Simulation summary

We ran r2SCAN+rVV10//rev-vdW-DF2 on the reaction Ru(C6H6)(tmm)* → Ru(C6H6)* + tmm* on Ru(0001) precovered with 10.1 H per nm² (1.59 nm² cell, tmm: trimethylenemethane) (remark: the same calculation in rev-vdW-DF2 missed its lab check on clean surfaces' barriers; the barrier may be too high, as the path starts above the reactants' lowest state; the search may have missed a lower arrangement of the layer; the path may rise further; any barrier to entering the layer is left out; only an estimate, as no saddle converged) and found that its apparent activation energy relative to the gas-phase reactant is -0.95 eV.
We ran RPBE//rev-vdW-DF2 on the reaction CH3CH2OH* → CH3CH2O* + H* on Mo(110) precovered with 4.5 N(CH3)2 per nm² (1.12 nm² cell) (remark: the layer rearranges into a higher form than its reference, and a lower one may exist; any barrier to entering the layer is left out) and found that its apparent activation energy relative to the gas-phase reactant is 1.17 eV.
We ran r2SCAN+rVV10//rev-vdW-DF2 on the reaction Rh(acac)(cod)* → Rh(CH3C(O)CHC(CH2)O)(cod)* + H* on Rh(211) precovered with 7.9 NH per nm² (1.78 nm² cell, acac: acetylacetonate, cod: 1,5-cyclooctadiene) (remark: the same calculation in rev-vdW-DF2 missed its lab check on clean surfaces' barriers; any barrier to entering the layer is left out; the slab's lower magnetic state isn't used) and found that its apparent activation energy relative to the gas-phase reactant is -0.52 eV.